DFT results

With r²SCAN, we obtain for ZnAl<sub>4</sub>O<sub>7</sub> [C2/c, No. 15] (remark: without LO-TO splitting) a top zone-centre optical mode of 912 cm-1.
With r²SCAN, we obtain for ZnTi<sub>2</sub>O<sub>2</sub>(PO<sub>4</sub>)<sub>2</sub> [Fdd2, No. 43] (remark: without LO-TO splitting) a top zone-centre optical mode of 1200 cm-1.
With r²SCAN, we obtain for Nd(HF)(BF<sub>4</sub>)<sub>2</sub>F [P2<sub>1</sub>/m, No. 11] (remark: without LO-TO splitting) a top zone-centre optical mode of 3285 cm-1.
With r²SCAN, we obtain for BaSrBiSbO<sub>6</sub> [R3, No. 146] (remark: without LO-TO splitting) a top zone-centre optical mode of 680 cm-1.